First-principles data

Formula & System & Theory & Remark & 0 K thermochemical threshold energy [eV] \\
\hline
gas-phase dissociative electron attachment e⁻ + Hf(MeCp)Me(OMe) → Hf(MeCp)(OMe) + CH3⁻ & - & ωB97M-V//ωB97X-D3(BJ) & not checked against measurements; spin-contaminated & 3.00 \\
dissociative electron attachment to gas-phase Ag(OH) giving OH⁻ and Ag & - & ωB97M-V//ωB97X-D3(BJ) & not checked against measurements & 0.74 \\
gas-phase ion-pair formation e⁻ + SnF4(NCMe) → SnF4⁻ + MeCN⁺ + e⁻ & NCMe: acetonitrile & ωB97M-V//ωB97X-D3(BJ) & not checked against measurements & 10.15 \\
the gas-phase ion-pair formation e⁻ + SnMe2Br2 → SnMe2Br⁺ + Br⁻ + e⁻ & - & ωB97M-V//ωB97X-D3(BJ) & not checked against measurements & 7.09 \\